Computed values

formula & symmetry & system & theory & remark & result \\
\hline
HfO$_2$ & Pca2$_1$ & diffusion of oxygen-site sulfur via oxygen vacancies, path: the lowest for long-range travel along one line, charge 0 & GGA-PBEsol & not checked against measurements & migration barrier 2.61 eV \\
Zn2SnO4 (P4122) with Ta on 6.25% of the Zn sites (1.5×10²¹ cm⁻³) & - & periodic array of neutral dopants, site beside 6 O, at the undoped r2SCAN lattice, site symmetry 1, no spin-orbit coupling & r²SCAN & not checked against measurements; its carriers are neither clearly free nor bound & mean energy of the lowest majority-spin Ta d level in the conduction band (above the valence band edge) 3.12 eV; bottom of the lowest majority-spin Ta d level in the conduction band (above the valence band edge) 3.07 eV; top of the lowest majority-spin Ta d level in the conduction band (above the valence band edge) 3.22 eV; filling of the lowest majority-spin Ta d level in the conduction band 72 %; share on Ta of the lowest majority-spin Ta d level in the conduction band 68 % \\
clean (111) surface of iridium & - & band of the bend of IrH bonded to 9 Ir and Si (the lower in wavenumber of 2 such; one mode per cell) at the reacting site after the step SiH3* → SiH2* + H* (earlier: SiH4 dissociates at its bond to H), 1.0 nm² cell & rev-vdW-DF2 & not checked against measurements; one H had left the Si atom beforehand, which the equation doesn't show; the product may have lower forms & infrared intensity (per cell, field normal to the surface) 0.0 km/mol \\
V_S–O complex near the a-HfO$_2$/1L-MoS$_2$ interface & - & 1.5 Å into the monolayer MoS2 from interface 1 & r2SCAN+rVV10 & one site in one model; not checked against measurements & passivation reaction energy (negative if exothermic) exchanging atoms with O2 molecules (Fermi level at mid-gap of monolayer MoS2) -4.31 eV; passivation reaction energy (negative if exothermic) from H2O, releasing H2 (Fermi level at mid-gap of monolayer MoS2) -1.82 eV \\